{"formula": "cubic TiSe2(001)", "sg": "Fd-3m", "case": "12.6 Å slab", "xc": "r2SCAN+SOC", "ionization potential (IP) [eV]": 5.61}
{"formula": "monoclinic CsRb2LaF6(010)", "sg": "C2/m", "case": "10.5 Å slab", "xc": "PBEsol", "ionization potential (IP) [eV]": 7.00}